We ran r2SCAN on Mg2Cd2CaZnO6 (space group Cm) (remark: doubtful: the cell and its end members may not have kept one structure) and found that its MgCdZnO3–MgCdCaO3 mixing energy (Cm endmembers as reference) is 19.70 meV/atom.